Simulation summary

At the PBEsol level, grain-boundary diffusion of Cl in the fcc Ir Σ5 (001) twist boundary (remark: the same calculation in r2SCAN missed its lab check) shows an energy of the segregated solute minus that at its most stable site in bulk Ir of -1.93 eV.